Calculated properties

* InMg5 (P-62m), v_Mg^× (next to 3 In and 9 Mg), 36-atom cell: DFT-PBE DOS near EF (about ±0.4 eV) 0.380 states/eV per atom
* NbPb2 (P6222): optB88-vdW DOS near EF (about ±0.4 eV) 0.568 states/eV per atom
* Ni3CoSi8 (Pm-3m), Mn_Ni, 1 in 6: DFT-PBEsol DOS near EF (about ±0.4 eV) 0.249 states/eV per atom
* Ta5NbC3 (Cm), V substituting for Ta (site 1 of 5), 10% V: DFT (LDA) DOS near EF (about ±0.4 eV) 0.367 states/eV per atom
* ReMoS2Te2 (Imm2), Bi_Te (next to 2 Mo and 1 Re), 12.5% Bi: DFT-r2SCAN (remark: doubtful: the average over energy may be far from the value at the Fermi level itself, and can even change the other way) DOS near EF (about ±0.4 eV) 0.322 states/eV per atom
* Zr3Hf (P63/mmc): DFT (LDA) DOS near EF (about ±0.4 eV) 1.028 states/eV per atom
* AlB2-type NbB2 (P6/mmm), Ti_Nb, 1 in 8: r²SCAN+D3(BJ)-ATM DOS near EF (about ±0.4 eV) 0.305 states/eV per atom
* BiLa2 (I4/mmm), Ta_La (5-fold site), 1 in 20: DFT-PBE DOS near EF (about ±0.4 eV) 1.141 states/eV per atom